According to SevenNet-l3i5 (machine-learned potential), orthorhombic Al₃As₂Sb (space group Imm2) has a formation energy of -0.36 eV/atom.

According to PET-OMat-S (machine-learned potential), GaBAl2As2Sb2 (space group Cm) has a formation energy of -0.07 eV/atom.

At the r2SCAN level, TcNi3 (space group Pm-3m) (remark: doubtful) shows a formation energy of 0.11 eV/atom.

At the SevenNet-0 (machine-learned potential) level, rhombohedral LiBiO₃ (lithium bismuthate) (space group R3̄c) shows a formation energy of -1.22 eV/atom.